Relaxed structures from a DFT study of a neutral S atom on N's site in H-covered GaN(000-1)

They can include metastable forms and reference structures, such as a clean host or a free molecule. Learned potentials proposed many of the starting structures, and made any amorphous part.

A slab (Ga60H27N62S), relaxed in r2SCAN+rVV10 with the first 45 atoms held:
150
Lattice="11.0051 0 0 -5.5026 9.5307 0 0 0 27.5" pbc="T T F"
H 3.243 0.852 6
H 8.646 2.382 6
H -0.883 3.12 6
H -2.26 4.028 6
H 3.143 5.559 6
H 4.619 6.297 6
H 3.243 7.205 6
H -2.359 8.736 6
H -0.883 9.474 6
N 3.668 0 6.337
N -1.834 3.177 6.337
N 3.668 6.354 6.337
H 9.171 0 6.707
H 0.917 1.588 6.707
H 6.42 1.588 6.707
H 3.668 3.177 6.707
H 0.917 4.765 6.707
H 6.42 4.765 6.707
H -1.834 6.354 6.707
H -4.585 7.942 6.707
H 0.917 7.942 6.707
Ga 3.668 0 8.277
Ga 9.171 0 8.277
Ga 0.917 1.588 8.277
Ga 6.42 1.588 8.277
Ga -1.834 3.177 8.277
Ga 3.668 3.177 8.277
Ga 0.917 4.765 8.277
Ga 6.42 4.765 8.277
Ga -1.834 6.354 8.277
Ga 3.668 6.354 8.277
Ga -4.585 7.942 8.277
Ga 0.917 7.942 8.277
N 1.834 0 8.915
N 7.337 0 8.915
N -0.917 1.588 8.915
N 4.586 1.588 8.915
N 1.834 3.177 8.915
N 7.337 3.177 8.915
N -0.917 4.765 8.915
N 4.585 4.765 8.915
N -3.668 6.354 8.915
N 1.834 6.354 8.915
N -0.917 7.942 8.915
N 4.585 7.942 8.915
Ga 7.337 0.001 10.849
Ga 1.834 3.176 10.85
Ga 1.837 0.001 10.863
Ga -0.917 1.592 10.863
Ga 4.583 1.586 10.863
Ga 7.34 3.177 10.862
Ga -0.918 4.762 10.862
Ga 4.584 4.766 10.862
Ga -3.669 6.354 10.85
Ga 1.836 6.352 10.861
Ga -0.919 7.945 10.862
Ga 4.585 7.94 10.862
N 3.667 0 11.514
N 9.172 0.001 11.504
N 0.918 1.589 11.512
N 6.418 1.589 11.506
N -1.834 3.177 11.514
N 3.667 3.177 11.51
N 0.917 4.764 11.509
N 6.418 4.763 11.506
N -1.832 6.353 11.503
N 3.668 6.353 11.51
N -4.586 7.944 11.506
N 0.917 7.94 11.503
Ga 9.172 0.002 13.444
Ga 6.419 1.593 13.448
Ga 0.919 4.761 13.449
Ga 6.421 4.762 13.448
Ga -1.833 6.353 13.443
Ga 3.669 6.352 13.449
Ga -4.583 7.946 13.448
Ga 0.916 7.942 13.441
Ga 3.664 0.003 13.456
Ga 0.919 1.589 13.456
Ga 3.665 3.176 13.452
Ga 9.17 3.176 13.456
N 1.832 0.002 14.113
N 7.337 -0.001 14.09
N -0.915 1.587 14.104
N 4.584 1.592 14.104
N 1.834 3.179 14.122
N 7.338 3.177 14.104
N -0.913 4.767 14.102
N 4.584 4.764 14.102
N -3.666 6.354 14.089
N 1.833 6.353 14.101
N -0.916 7.942 14.094
N 4.583 7.942 14.093
Ga 7.333 0.008 16.024
Ga -0.912 1.598 16.044
Ga 4.593 1.576 16.043
Ga -0.923 4.759 16.038
Ga 4.595 4.765 16.038
Ga 1.834 6.356 16.032
Ga 7.325 6.351 16.026
Ga 4.591 7.941 16.026
Ga -0.923 7.95 16.027
Ga 1.83 3.169 16.067
Ga 7.338 3.176 16.053
Ga -3.669 9.529 16.063
N 0.912 1.595 16.733
N 6.42 1.578 16.696
N -1.824 3.178 16.698
N 3.67 3.176 16.727
N 0.917 4.77 16.722
N 6.417 4.771 16.694
N -1.837 6.357 16.691
N 3.665 6.353 16.696
N 0.915 7.944 16.691
N 6.41 7.928 16.688
N -1.825 9.528 16.698
N 3.666 9.526 16.693
Ga 3.762 3.169 18.641
Ga 0.87 4.83 18.634
Ga -1.859 6.373 18.608
Ga 3.687 6.356 18.611
Ga -4.546 7.979 18.642
Ga 0.9 7.981 18.606
Ga 3.659 9.523 18.61
Ga 3.588 0.005 18.655
Ga 0.907 1.434 18.687
Ga 6.476 1.658 18.653
Ga 9.092 3.17 18.654
Ga 6.489 4.701 18.651
N 4.623 1.558 19.244
N 10.057 1.573 19.247
N -0.954 4.787 19.242
N 4.626 4.79 19.244
N 1.837 6.404 19.237
N 7.331 6.35 19.245
N -0.919 7.946 19.246
N 4.587 7.94 19.244
N 7.337 0.003 19.25
N 7.343 3.176 19.297
N -3.664 9.48 19.294
S 1.836 3.195 19.868
H 7.345 0.012 20.273
H 4.603 1.58 20.265
H 10.051 1.567 20.268
H -0.956 4.781 20.264
H 4.617 4.772 20.266
H -3.655 6.357 20.267
H 1.837 6.392 20.26
H -0.931 7.943 20.268
H 4.598 7.955 20.266

A slab (Ga60H27N62S), relaxed in r2SCAN+rVV10 with the first 45 atoms held:
150
Lattice="11.0051 0 0 -5.5026 9.5307 0 0 0 27.5" pbc="T T F"
H 3.243 0.852 6
H 8.646 2.382 6
H -0.883 3.12 6
H -2.26 4.028 6
H 3.143 5.559 6
H 4.619 6.297 6
H 3.243 7.205 6
H -2.359 8.736 6
H -0.883 9.474 6
N 3.668 0 6.337
N -1.834 3.177 6.337
N 3.668 6.354 6.337
H 9.171 0 6.707
H 0.917 1.588 6.707
H 6.42 1.588 6.707
H 3.668 3.177 6.707
H 0.917 4.765 6.707
H 6.42 4.765 6.707
H -1.834 6.354 6.707
H -4.585 7.942 6.707
H 0.917 7.942 6.707
Ga 3.668 0 8.277
Ga 9.171 0 8.277
Ga 0.917 1.588 8.277
Ga 6.42 1.588 8.277
Ga -1.834 3.177 8.277
Ga 3.668 3.177 8.277
Ga 0.917 4.765 8.277
Ga 6.42 4.765 8.277
Ga -1.834 6.354 8.277
Ga 3.668 6.354 8.277
Ga -4.585 7.942 8.277
Ga 0.917 7.942 8.277
N 1.834 0 8.915
N 7.337 0 8.915
N -0.917 1.588 8.915
N 4.586 1.588 8.915
N 1.834 3.177 8.915
N 7.337 3.177 8.915
N -0.917 4.765 8.915
N 4.585 4.765 8.915
N -3.668 6.354 8.915
N 1.834 6.354 8.915
N -0.917 7.942 8.915
N 4.585 7.942 8.915
Ga 1.834 3.176 10.85
Ga -3.669 6.354 10.85
Ga 1.837 0 10.861
Ga 7.336 0 10.85
Ga -0.918 1.59 10.862
Ga 4.584 1.586 10.862
Ga 7.339 3.177 10.862
Ga -0.918 4.762 10.862
Ga 4.584 4.768 10.862
Ga 1.837 6.354 10.862
Ga -0.919 7.945 10.862
Ga 4.584 7.94 10.862
N 3.666 0 11.515
N 9.173 0 11.506
N 0.917 1.586 11.51
N 6.418 1.589 11.506
N -1.834 3.176 11.512
N 3.669 3.176 11.506
N 0.917 4.765 11.506
N 6.42 4.765 11.506
N -1.834 6.354 11.506
N 3.668 6.354 11.512
N -4.585 7.944 11.51
N 0.915 7.941 11.506
Ga 9.172 0 13.446
Ga 0.919 1.586 13.45
Ga 6.421 1.59 13.448
Ga 3.668 3.176 13.446
Ga 0.917 4.768 13.448
Ga 6.42 4.764 13.448
Ga -1.835 6.355 13.446
Ga -4.584 7.945 13.45
Ga 0.919 7.941 13.448
Ga 3.666 0 13.455
Ga 9.169 3.178 13.453
Ga 3.667 6.353 13.453
N 1.834 0 14.123
N 7.339 0 14.095
N -0.914 1.588 14.103
N 4.584 1.587 14.103
N 1.834 3.175 14.101
N 7.336 3.177 14.102
N -0.918 4.768 14.096
N 4.585 4.763 14.096
N -3.669 6.357 14.101
N 1.834 6.354 14.102
N -0.918 7.944 14.103
N 4.589 7.944 14.103
Ga 7.325 0 16.033
Ga 4.596 1.592 16.037
Ga 10.08 1.595 16.037
Ga 1.832 3.187 16.036
Ga 7.336 3.176 16.049
Ga -0.911 4.755 16.034
Ga 4.591 4.774 16.034
Ga 7.334 6.343 16.036
Ga 1.834 6.353 16.049
Ga -0.907 7.938 16.037
Ga 4.577 7.935 16.037
Ga 1.834 -0.001 16.062
N 3.668 -0.001 16.725
N 9.17 -0.001 16.697
N 0.917 1.588 16.725
N 6.417 1.58 16.698
N -1.827 3.178 16.697
N 3.668 3.177 16.697
N 0.912 4.759 16.698
N 6.414 4.77 16.697
N -1.834 6.352 16.697
N 3.676 6.351 16.697
N -4.586 7.941 16.725
N 0.914 7.949 16.698
Ga 3.78 0 18.634
Ga 9.158 0 18.613
Ga 0.862 1.685 18.634
Ga 3.675 3.189 18.613
Ga -1.828 6.343 18.613
Ga 6.365 7.847 18.634
Ga 6.489 1.66 18.653
Ga 9.075 3.201 18.653
Ga 6.447 4.671 18.653
Ga 0.944 4.861 18.653
Ga 3.573 6.33 18.653
Ga 0.986 7.872 18.653
N 7.333 0.001 19.244
N 4.622 1.614 19.246
N 10.049 1.608 19.246
N 1.838 3.222 19.247
N -0.915 4.762 19.244
N 4.588 4.77 19.245
N 7.341 6.31 19.247
N -0.88 7.918 19.247
N 4.546 7.924 19.246
N 7.337 3.178 19.313
N 1.835 6.354 19.313
S 1.835 0.001 19.857
H 7.352 0 20.266
H 4.618 1.622 20.268
H 10.043 1.601 20.268
H 1.848 3.222 20.269
H -0.925 4.779 20.266
H 4.578 4.753 20.267
H 7.349 6.309 20.269
H -0.884 7.909 20.268
H 4.54 7.931 20.268

A slab (Ga60H27N62S), relaxed in r2SCAN+rVV10 with the first 45 atoms held:
150
Lattice="11.0051 0 0 -5.5026 9.5307 0 0 0 27.5" pbc="T T F"
H 3.243 0.852 6
H 8.646 2.382 6
H -0.883 3.12 6
H -2.26 4.028 6
H 3.143 5.559 6
H 4.619 6.297 6
H 3.243 7.205 6
H -2.359 8.736 6
H -0.883 9.474 6
N 3.668 0 6.337
N -1.834 3.177 6.337
N 3.668 6.354 6.337
H 9.171 0 6.707
H 0.917 1.588 6.707
H 6.42 1.588 6.707
H 3.668 3.177 6.707
H 0.917 4.765 6.707
H 6.42 4.765 6.707
H -1.834 6.354 6.707
H -4.585 7.942 6.707
H 0.917 7.942 6.707
Ga 3.668 0 8.277
Ga 9.171 0 8.277
Ga 0.917 1.588 8.277
Ga 6.42 1.588 8.277
Ga -1.834 3.177 8.277
Ga 3.668 3.177 8.277
Ga 0.917 4.765 8.277
Ga 6.42 4.765 8.277
Ga -1.834 6.354 8.277
Ga 3.668 6.354 8.277
Ga -4.585 7.942 8.277
Ga 0.917 7.942 8.277
N 1.834 0 8.915
N 7.337 0 8.915
N -0.917 1.588 8.915
N 4.586 1.588 8.915
N 1.834 3.177 8.915
N 7.337 3.177 8.915
N -0.917 4.765 8.915
N 4.585 4.765 8.915
N -3.668 6.354 8.915
N 1.834 6.354 8.915
N -0.917 7.942 8.915
N 4.585 7.942 8.915
Ga 7.333 0 10.85
Ga -3.667 6.352 10.85
Ga 1.836 0.001 10.865
Ga -0.917 1.59 10.865
Ga 4.587 1.585 10.86
Ga 1.834 3.176 10.853
Ga 7.336 3.176 10.861
Ga -0.92 4.765 10.86
Ga 4.585 4.77 10.862
Ga 1.839 6.356 10.861
Ga -0.918 7.942 10.862
Ga 4.583 7.937 10.86
N 3.67 -0.001 11.51
N 0.917 1.587 11.525
N 6.419 1.589 11.512
N 3.673 3.177 11.5
N 9.169 3.179 11.507
N 0.916 4.769 11.501
N 6.419 4.764 11.508
N -1.834 6.354 11.51
N 3.668 6.354 11.518
N 0.916 7.941 11.508
N 6.418 7.941 11.504
N 3.668 9.528 11.5
Ga 3.688 3.179 13.435
Ga 9.157 3.192 13.442
Ga 0.912 4.786 13.437
Ga 6.415 7.928 13.441
Ga -1.819 9.528 13.446
Ga 3.657 9.514 13.435
Ga 0.918 1.587 13.473
Ga 6.42 1.59 13.458
Ga 6.421 4.764 13.452
Ga -1.834 6.354 13.455
Ga 3.667 6.354 13.463
Ga 0.918 7.941 13.452
N 7.335 -0.001 14.107
N 4.581 1.589 14.11
N 10.067 1.587 14.081
N 1.846 3.195 14.08
N 7.332 3.178 14.116
N -0.915 4.763 14.104
N 4.588 4.766 14.108
N -3.667 6.352 14.109
N 1.835 6.358 14.115
N -0.915 7.94 14.11
N 4.589 7.947 14.11
N -3.659 9.515 14.099
Ga 9.851 1.594 15.979
Ga 1.947 3.384 15.978
Ga -0.91 4.753 16.048
Ga -3.554 9.332 16.007
Ga 4.584 1.577 16.057
Ga 7.296 3.185 16.073
Ga 4.618 4.8 16.055
Ga 7.339 6.316 16.056
Ga 1.846 6.393 16.073
Ga -0.887 7.921 16.057
Ga 4.596 7.938 16.056
Ga 1.787 9.519 16.054
N 6.404 1.579 16.71
N 3.705 3.202 16.722
N 9.136 3.196 16.717
N 0.917 4.805 16.717
N 6.416 4.771 16.726
N -1.828 6.342 16.706
N 3.683 6.362 16.71
N 0.913 7.948 16.726
N 6.424 7.892 16.734
N -1.794 9.502 16.734
N 3.627 9.51 16.722
S 0.907 1.606 16.906
Ga -1.828 6.343 18.632
Ga 9.168 0.001 18.653
Ga 6.454 1.644 18.676
Ga 3.669 3.18 18.653
Ga 9.096 3.169 18.691
Ga 6.461 4.692 18.692
Ga 0.962 4.826 18.69
Ga 3.603 6.352 18.676
Ga 0.961 7.87 18.692
Ga -4.54 7.988 18.707
Ga -1.896 9.515 18.707
N -0.907 4.749 19.248
Ga 0.966 1.504 19.31
N 4.583 1.582 19.255
N 7.336 3.163 19.311
N 4.593 4.769 19.263
N -3.659 6.336 19.263
N 1.848 6.348 19.311
N -0.905 7.926 19.263
N 4.594 7.942 19.256
N 1.828 9.526 19.264
N 10.036 1.582 19.431
N 1.867 3.219 19.431
N -3.619 9.447 19.46
H 7.341 0.001 20.285
H 4.579 1.604 20.277
H -0.915 4.763 20.27
H 4.583 4.764 20.285
H -3.628 6.339 20.284
H -0.924 7.9 20.284
H 4.576 7.956 20.278
H 9.745 1.584 20.413
H 2.01 3.472 20.412

A slab (Ga60H27N62S), relaxed in r2SCAN+rVV10 with the first 45 atoms held:
150
Lattice="11.0051 0 0 -5.5026 9.5307 0 0 0 27.5" pbc="T T F"
H 3.243 0.852 6
H 8.646 2.382 6
H -0.883 3.12 6
H -2.26 4.028 6
H 3.143 5.559 6
H 4.619 6.297 6
H 3.243 7.205 6
H -2.359 8.736 6
H -0.883 9.474 6
N 3.668 0 6.337
N -1.834 3.177 6.337
N 3.668 6.354 6.337
H 9.171 0 6.707
H 0.917 1.588 6.707
H 6.42 1.588 6.707
H 3.668 3.177 6.707
H 0.917 4.765 6.707
H 6.42 4.765 6.707
H -1.834 6.354 6.707
H -4.585 7.942 6.707
H 0.917 7.942 6.707
Ga 3.668 0 8.277
Ga 9.171 0 8.277
Ga 0.917 1.588 8.277
Ga 6.42 1.588 8.277
Ga -1.834 3.177 8.277
Ga 3.668 3.177 8.277
Ga 0.917 4.765 8.277
Ga 6.42 4.765 8.277
Ga -1.834 6.354 8.277
Ga 3.668 6.354 8.277
Ga -4.585 7.942 8.277
Ga 0.917 7.942 8.277
N 1.834 0 8.915
N 7.337 0 8.915
N -0.917 1.588 8.915
N 4.586 1.588 8.915
N 1.834 3.177 8.915
N 7.337 3.177 8.915
N -0.917 4.765 8.915
N 4.585 4.765 8.915
N -3.668 6.354 8.915
N 1.834 6.354 8.915
N -0.917 7.942 8.915
N 4.585 7.942 8.915
Ga -3.668 6.356 10.849
Ga 1.834 9.528 10.849
Ga 4.583 1.587 10.865
Ga 10.084 1.592 10.861
Ga 1.836 3.177 10.853
Ga 7.341 3.177 10.86
Ga -0.921 4.762 10.861
Ga 4.583 4.766 10.866
Ga 1.836 6.356 10.86
Ga -0.917 7.943 10.861
Ga 4.586 7.941 10.861
Ga -3.667 9.529 10.86
N 9.172 0 11.504
N 0.916 1.586 11.503
N 6.421 1.589 11.503
N 3.669 3.177 11.527
N 9.17 3.177 11.516
N 0.916 4.768 11.503
N 6.421 4.764 11.503
N -1.833 6.353 11.504
N 3.667 6.355 11.509
N -4.586 7.943 11.51
N 0.917 7.94 11.51
N -1.835 9.529 11.509
Ga 9.171 0 13.444
Ga 0.909 1.573 13.441
Ga 6.438 1.589 13.441
Ga 0.909 4.781 13.441
Ga 6.438 4.765 13.441
Ga -1.834 6.354 13.444
Ga 3.659 6.369 13.446
Ga -1.843 9.516 13.446
Ga 3.668 3.177 13.474
Ga 9.167 3.177 13.461
Ga -4.583 7.946 13.456
Ga 0.919 7.939 13.456
N 1.836 0.004 14.116
N 4.595 1.574 14.093
N 10.084 1.586 14.103
N 1.817 3.177 14.091
N 7.332 3.177 14.116
N -0.921 4.768 14.104
N 4.595 4.78 14.092
N -3.664 6.357 14.102
N 1.836 6.35 14.116
N -0.916 7.937 14.103
N 4.586 7.948 14.103
N 1.838 9.528 14.102
Ga 4.71 1.373 15.993
Ga 10.052 1.585 16.049
Ga 1.584 3.177 15.991
Ga -0.953 4.768 16.05
Ga 4.71 4.98 15.993
Ga -3.648 6.383 16.048
Ga -0.901 7.909 16.049
Ga 4.601 7.975 16.049
Ga 1.854 9.5 16.049
Ga 1.836 0.004 16.073
Ga 7.331 3.177 16.073
Ga 1.836 6.349 16.073
N 9.17 -0.001 16.718
N 0.867 1.573 16.721
N 6.457 1.552 16.721
N 9.169 3.176 16.703
N 0.867 4.779 16.721
N 6.458 4.801 16.721
N -1.835 6.353 16.718
N 3.681 6.404 16.721
N -4.585 7.943 16.704
N 0.918 7.94 16.704
N -1.822 9.479 16.72
S 3.668 3.176 16.926
Ga 9.171 0 18.642
Ga -1.834 6.354 18.642
Ga 0.944 1.528 18.693
Ga 6.46 1.642 18.694
Ga 9.093 3.177 18.668
Ga 6.46 4.713 18.694
Ga 0.944 4.827 18.694
Ga 3.603 6.362 18.694
Ga 0.956 7.875 18.668
Ga -4.546 8.01 18.668
Ga -1.9 9.523 18.693
N 1.838 0.006 19.288
N 10.08 1.595 19.259
Ga 3.669 3.177 19.277
N 7.331 3.178 19.288
N -0.926 4.761 19.259
N 1.838 6.349 19.287
N -3.669 6.365 19.26
N -0.908 7.939 19.259
N 4.595 7.948 19.259
N 1.834 9.521 19.26
N 4.626 1.52 19.424
N 1.755 3.177 19.425
N 4.626 4.835 19.424
H 10.059 1.583 20.281
H -0.947 4.771 20.281
H -3.648 6.378 20.281
H -0.907 7.915 20.281
H 4.597 7.972 20.281
H 1.855 9.507 20.281
H 4.749 1.305 20.417
H 1.507 3.177 20.417
H 4.749 5.049 20.417

A slab (Ga60H27N62S), relaxed in r2SCAN+rVV10 with the first 45 atoms held:
150
Lattice="11.0051 0 0 -5.5026 9.5307 0 0 0 27.5" pbc="T T F"
H 3.243 0.852 6
H 8.646 2.382 6
H -0.883 3.12 6
H -2.26 4.028 6
H 3.143 5.559 6
H 4.619 6.297 6
H 3.243 7.205 6
H -2.359 8.736 6
H -0.883 9.474 6
N 3.668 0 6.337
N -1.834 3.177 6.337
N 3.668 6.354 6.337
H 9.171 0 6.707
H 0.917 1.588 6.707
H 6.42 1.588 6.707
H 3.668 3.177 6.707
H 0.917 4.765 6.707
H 6.42 4.765 6.707
H -1.834 6.354 6.707
H -4.585 7.942 6.707
H 0.917 7.942 6.707
Ga 3.668 0 8.277
Ga 9.171 0 8.277
Ga 0.917 1.588 8.277
Ga 6.42 1.588 8.277
Ga -1.834 3.177 8.277
Ga 3.668 3.177 8.277
Ga 0.917 4.765 8.277
Ga 6.42 4.765 8.277
Ga -1.834 6.354 8.277
Ga 3.668 6.354 8.277
Ga -4.585 7.942 8.277
Ga 0.917 7.942 8.277
N 1.834 0 8.915
N 7.337 0 8.915
N -0.917 1.588 8.915
N 4.586 1.588 8.915
N 1.834 3.177 8.915
N 7.337 3.177 8.915
N -0.917 4.765 8.915
N 4.585 4.765 8.915
N -3.668 6.354 8.915
N 1.834 6.354 8.915
N -0.917 7.942 8.915
N 4.585 7.942 8.915
Ga 7.336 0 10.854
Ga 4.598 1.568 10.853
Ga 10.064 1.587 10.853
Ga 1.834 3.176 10.864
Ga 7.339 3.176 10.87
Ga -0.941 4.766 10.853
Ga 4.598 4.785 10.853
Ga -3.669 6.353 10.854
Ga 1.845 6.374 10.853
Ga -0.919 7.945 10.87
Ga 4.584 7.939 10.87
Ga -3.658 9.509 10.853
N 3.666 0.002 11.527
N 0.903 1.564 11.481
N 6.425 1.588 11.523
N -1.832 3.176 11.526
N 3.696 3.176 11.478
N 0.903 4.789 11.48
N 6.425 4.764 11.523
N -1.837 6.358 11.52
N 3.666 6.35 11.527
N 0.914 7.946 11.522
N 6.417 7.937 11.522
N 3.665 9.525 11.52
Ga 0.781 1.348 13.379
Ga 3.946 3.177 13.375
Ga 0.781 5.007 13.379
Ga 3.664 0.004 13.479
Ga 6.465 1.58 13.478
Ga -1.832 3.177 13.478
Ga 6.465 4.774 13.478
Ga 3.664 6.35 13.479
Ga -1.865 6.387 13.473
Ga 6.408 7.901 13.477
Ga 0.905 7.984 13.477
Ga 3.637 9.497 13.473
N 7.338 0 14.138
N 4.631 1.568 14.134
N 10.046 1.558 14.13
N 7.349 3.177 14.135
N -0.959 4.796 14.13
N 4.631 4.786 14.133
N -3.667 6.354 14.138
N 1.83 6.405 14.141
N 4.579 7.933 14.126
N -0.923 7.952 14.126
N -3.673 9.48 14.141
S 1.837 3.177 14.16
Ga -0.916 1.588 16.093
Ga 4.596 1.583 16.099
Ga 7.341 3.176 16.103
Ga -0.916 4.765 16.094
Ga 4.596 4.77 16.099
Ga 1.828 6.359 16.117
Ga 7.327 6.354 16.091
Ga 4.587 7.929 16.083
Ga -0.915 7.955 16.083
Ga -3.675 9.525 16.117
Ga 1.824 9.53 16.091
Ga 1.821 3.176 16.43
N 3.671 0.006 16.734
N 6.42 1.582 16.737
N -1.819 3.176 16.73
N 6.42 4.77 16.737
N 3.671 6.346 16.734
N -1.836 6.359 16.734
N 6.411 7.932 16.739
N 0.909 7.951 16.739
N 3.667 9.524 16.734
N 0.891 1.562 16.812
N 3.701 3.176 16.817
N 0.891 4.79 16.812
Ga 6.466 1.651 18.705
Ga 9.102 3.177 18.702
Ga 6.466 4.703 18.705
Ga -1.834 6.357 18.66
Ga 3.599 6.356 18.709
Ga 0.956 7.886 18.707
Ga -4.546 7.999 18.707
Ga -1.904 9.529 18.709
Ga 3.669 9.527 18.66
Ga 0.942 1.495 18.791
Ga 3.707 3.177 18.755
Ga 0.942 4.859 18.792
N 7.338 0.002 19.282
N 4.605 1.567 19.317
N 10.074 1.588 19.313
N 1.835 3.177 19.321
N 7.342 3.177 19.325
N -0.931 4.766 19.312
N 4.605 4.787 19.317
N -3.667 6.352 19.282
N -0.911 7.943 19.28
N 4.592 7.942 19.28
N 1.849 6.378 19.363
N -3.654 9.507 19.363
H 7.359 0 20.304
H 4.619 1.543 20.338
H 10.012 1.576 20.332
H 1.847 3.177 20.344
H -0.993 4.779 20.332
H 4.619 4.811 20.338
H -3.647 6.354 20.304
H -0.925 7.928 20.301
H 4.578 7.957 20.301

A slab (Ga60H27N62S), relaxed in r2SCAN+rVV10 with the first 45 atoms held:
150
Lattice="11.0051 0 0 -5.5026 9.5307 0 0 0 27.5" pbc="T T F"
H 3.243 0.852 6
H 8.646 2.382 6
H -0.883 3.12 6
H -2.26 4.028 6
H 3.143 5.559 6
H 4.619 6.297 6
H 3.243 7.205 6
H -2.359 8.736 6
H -0.883 9.474 6
N 3.668 0 6.337
N -1.834 3.177 6.337
N 3.668 6.354 6.337
H 9.171 0 6.707
H 0.917 1.588 6.707
H 6.42 1.588 6.707
H 3.668 3.177 6.707
H 0.917 4.765 6.707
H 6.42 4.765 6.707
H -1.834 6.354 6.707
H -4.585 7.942 6.707
H 0.917 7.942 6.707
Ga 3.668 0 8.277
Ga 9.171 0 8.277
Ga 0.917 1.588 8.277
Ga 6.42 1.588 8.277
Ga -1.834 3.177 8.277
Ga 3.668 3.177 8.277
Ga 0.917 4.765 8.277
Ga 6.42 4.765 8.277
Ga -1.834 6.354 8.277
Ga 3.668 6.354 8.277
Ga -4.585 7.942 8.277
Ga 0.917 7.942 8.277
N 1.834 0 8.915
N 7.337 0 8.915
N -0.917 1.588 8.915
N 4.586 1.588 8.915
N 1.834 3.177 8.915
N 7.337 3.177 8.915
N -0.917 4.765 8.915
N 4.585 4.765 8.915
N -3.668 6.354 8.915
N 1.834 6.354 8.915
N -0.917 7.942 8.915
N 4.585 7.942 8.915
Ga 1.84 3.195 10.843
Ga 7.343 6.335 10.843
Ga 1.836 0 10.877
Ga 7.337 0 10.856
Ga 4.597 1.601 10.855
Ga 10.067 1.594 10.854
Ga 7.339 3.177 10.865
Ga -0.919 4.763 10.869
Ga 4.584 4.767 10.869
Ga 1.836 6.353 10.865
Ga -0.906 7.929 10.855
Ga 4.564 7.936 10.854
N 3.69 -0.001 11.492
N 9.175 -0.001 11.516
N 0.905 1.606 11.486
N 6.424 1.589 11.519
N 3.667 3.174 11.516
N 9.167 3.181 11.524
N 0.914 4.771 11.519
N 6.416 4.759 11.519
N 3.665 6.349 11.524
N -1.835 6.356 11.516
N 0.922 7.94 11.519
N 6.408 7.924 11.486
Ga 3.913 0 13.394
Ga 0.795 1.801 13.388
Ga 6.298 7.73 13.388
Ga 9.175 0 13.466
Ga 6.462 1.6 13.472
Ga 3.666 3.173 13.466
Ga 9.14 3.208 13.477
Ga 6.408 4.723 13.472
Ga 0.906 4.808 13.472
Ga 3.638 6.323 13.477
Ga -1.836 6.357 13.466
Ga 0.96 7.931 13.472
N 7.35 0 14.121
N 4.631 1.612 14.125
N 10.047 1.616 14.125
N 1.832 3.228 14.123
N 7.337 3.177 14.14
N -0.923 4.777 14.122
N 4.58 4.754 14.122
N 7.334 6.304 14.123
N 1.834 6.354 14.14
N -0.872 7.919 14.125
N 4.544 7.915 14.125
S 1.834 0.001 14.253
Ga 7.335 0 16.076
Ga -0.915 1.606 16.086
Ga 4.601 1.578 16.086
Ga 1.818 3.184 16.085
Ga 7.336 3.176 16.101
Ga -0.916 4.763 16.077
Ga 4.587 4.766 16.077
Ga 7.32 6.346 16.085
Ga 1.834 6.353 16.101
Ga 4.587 7.924 16.086
Ga -0.902 7.952 16.086
Ga 1.834 0 16.622
N 9.182 -0.001 16.728
N 6.425 1.58 16.731
N -1.831 3.184 16.731
N 3.662 3.166 16.728
N 0.908 4.765 16.731
N 6.411 4.764 16.731
N 3.672 6.345 16.73
N -1.84 6.363 16.728
N 0.922 7.949 16.731
N 3.748 -0.001 16.814
N 0.877 1.657 16.814
N 6.38 7.873 16.814
Ga 9.169 0 18.657
Ga 6.468 1.655 18.696
Ga 3.67 3.179 18.657
Ga 9.09 3.185 18.695
Ga 6.453 4.691 18.695
Ga 0.951 4.84 18.695
Ga 3.588 6.346 18.695
Ga -1.833 6.352 18.657
Ga 0.965 7.876 18.696
Ga 3.681 0 18.788
Ga 0.911 1.599 18.789
Ga 6.414 7.932 18.788
N 1.835 0 19.118
N 7.333 0 19.274
N 4.607 1.612 19.324
N 10.058 1.595 19.324
N 1.844 3.207 19.324
N 7.337 3.177 19.331
N -0.914 4.762 19.273
N 4.588 4.77 19.273
N 7.347 6.325 19.324
N 1.835 6.354 19.331
N -0.896 7.92 19.324
N 4.556 7.936 19.324
H 7.352 0 20.296
H 9.983 1.587 20.343
H 4.637 1.681 20.342
H 1.889 3.268 20.343
H -0.924 4.778 20.295
H 4.579 4.753 20.295
H -3.614 6.264 20.343
H -0.866 7.85 20.343
H 4.48 7.944 20.342
